crystal, symmetry, case, method, result, experiment
Nb3NiSi3, Immm, temperature: 1600, PET-MAD, "difference between the largest and the smallest expansion along the cell's axes, from 300 K to 1600 K, in dynamics under a universal potential 4.9 10⁻⁶/K", -
InAs at −2% strain, -, -, GGA-PBEsol, energy above the binaries 0.0 meV per atom, -
Li2SiO3, C2221, -, r²SCAN, density 2.57 g/cm³; energy above competing phases 34 meV/atom; cohesive energy 5.42 eV/atom, Li2SiO3 (Cmc21): density = 2.52 g/cm³
"sodium-doped Cu2O with a dopant concentration of 10^18 cm⁻³, grown at 1100 °C and anion share 1", -, -, r2SCAN, acceptor level 0.145 eV, -
B2 AlIr, -, (210) face, r2SCAN+rVV10, work function 4.66 eV, -
NaCl-type lanthanum phosphide, -, -, r2SCAN+rVV10, formation energy -1.82 eV/atom, formation enthalpy = -72.2 kcal/mol (NaCl type)
AsO25Ta9, "I-4, no. 82", (100) face, r²SCAN, surface energy 1.42 J/m2, -
TiV2C, P4/nmm, (110) surface, r2SCAN+rVV10, surface energy 2.59 J/m2, -